{"formula": "AlAs2Ga4P3", "sg": "R3m", "xc": "PET-OMat-S (machine-learned potential)", "shear modulus (Hill average) [GPa]": 43.85, "Young's modulus (Hill average) [GPa]": 108.7, "elastic constant C11 [GPa]": 135.6, "elastic constant C12 [GPa]": 41.18, "elastic constant C13 [GPa]": 31.84, "elastic constant C33 [GPa]": 145.4}